1. monoclinic barium thiocyanate [C2/c, monoclinic], mobile holes (h⁺): r2SCAN with spin–orbit coupling (remark: The holes are so heavy that they may hop rather than move in bands, which the calculation assumes) Seebeck coefficient at room temperature and a carrier concentration of 1e+18 cm⁻³ 746 μV K⁻¹, Seebeck coefficient at room temperature and a carrier concentration of 1e+19 cm⁻³ 548 μV K⁻¹, Seebeck coefficient at room temperature and a carrier concentration of 1e+20 cm⁻³ 351 μV K⁻¹, Seebeck coefficient at room temperature and a carrier concentration of 1e+21 cm⁻³ 161 μV K⁻¹